When a sodium bromide (100)/Ba2ZrO4(001) heterostructure is calculated with r2SCAN+rVV10 with HSE06 band edges, the valence offset (film less substrate) is -0.122 eV and the conduction offset (film less substrate) is 0.606 eV.
We ran r2SCAN+rVV10 on single-layer hafnium disulfide in contact with Ti2CCl2 and found that its unrelaxed work of separation is 0.240 J/m², its spacing is 3.31 Å, its work function of the contact is 4.64 eV and its change of vacuum level on adding the sheet is 0.502 eV.
We ran r2SCAN+rVV10 on Fd-3m LiGa(100) on P63mc AlN(10-10) (remark: this method failed a lab check: work of separation) and found that its work of separation is 1.46 J/m².
When the strontium oxide (100)/lithium fluoride (100) interface is calculated with r2SCAN+rVV10, the work of separation is 0.395 J/m², the shortest distance across is 1.97 Å and the interface dipole is -0.0565 eV.
We ran r2SCAN+rVV10 with HSE06 band edges on a calcium titanate (010)/zinc germanium nitride (010) heterostructure and found that its valence offset (film less substrate) is -0.979 eV and its conduction offset (film less substrate) is -0.316 eV.
We ran r2SCAN+rVV10 on F-43m ZnSe(110) on F-43m ZnS(110) and found that its work of separation is 1.25 J/m², its shortest distance across is 2.31 Å and its interface dipole is 0.0470 eV.
When the InxAl1−xAs (x = 0.625)–indium phosphide heterointerface, (001) orientation, at the in-plane lattice constant of In0.5Ga0.5As is calculated with HSE06 + spin-orbit coupling, the electron barrier from the first layer into the second is -0.0472 eV, the hole barrier from the first layer into the second is 0.286 eV, the calculated first layer's gap is 1.15 eV and the calculated second layer's gap is 1.39 eV.
We ran r2SCAN+rVV10 with HSE06 band edges on a monoclinic gallium oxide (100)/indium phosphide (100) heterostructure and found that its valence offset (film less substrate) is -3.11 eV and its conduction offset (film less substrate) is -0.327 eV.
We ran r2SCAN+rVV10 on the silicon(110)/dysprosium oxide (110) interface and found that its work of separation is 2.01 J/m², its shortest distance across is 1.69 Å and its interface dipole is 2.69 eV.
We ran r2SCAN+rVV10 with HSE06 band edges on a barium fluoride (111)/silver aluminum telluride (101) heterostructure, lattice match 2 and found that its valence offset (film less substrate) is -4.59 eV and its conduction offset (film less substrate) is 2.28 eV.
When the zinc sulfide (001)/yttrium arsenide interface is calculated with r2SCAN with HSE06 band edges (remark: this method failed a lab check: a barrier's change between two contacts on one III–V crystal; this method failed a lab check: a barrier's change between two nitrides or other such compounds on Si or Ge), the electron barrier is 0.631 eV and the hole barrier is 2.73 eV.
We ran a dielectric-dependent hybrid + spin-orbit coupling on the lead titanate–sodium antimonate heterointerface, (001) orientation, at the in-plane lattice constant of LaAl0.75Ga0.25O3 and found that its hole barrier from the first layer into the second is 2.46 eV, its calculated first layer's gap is 2.16 eV and its calculated second layer's gap is 3.94 eV.
We ran r2SCAN+rVV10 with HSE06 band edges on single-layer molybdenum ditelluride in contact with cadmium(0001) (remark: this method failed a lab check: a barrier's change between two contacts, against spectra) and found that its electron barrier is 0.347 eV and its hole barrier is 1.03 eV.
We ran r2SCAN+rVV10 with HSE06 band edges on a magnesium chloride (0001)/cubic zirconia(111) heterostructure and found that its valence offset (film less substrate) is -1.57 eV and its conduction offset (film less substrate) is 0.436 eV.
We ran r2SCAN+rVV10 with HSE06 band edges on a sodium iodide (110)/AlGaAs2(112) [zincblende (110)] heterostructure and found that its valence offset (film less substrate) is -1.56 eV and its conduction offset (film less substrate) is 1.15 eV.
We ran r2SCAN+rVV10 on rhodium(001) deposited on zinc fluoride (100) and found that its spacing is 1.73 Å.